- Na1 Pd2 (space group Fd-3m): PBEsol phonon-limited resistivity at 300 K along the best direction 9.73 μΩ cm, ratio of the highest to the lowest resistivity by direction 1.00, phonon-limited resistivity at 77 K by Ziman's formula 1.76 μΩ cm, rise of the phonon-limited resistivity with temperature at 300 K 0.35 % per K, Drude lifetime of the electrons at 300 K 20.1 fs, plasma energy in PBEsol 5.00 eV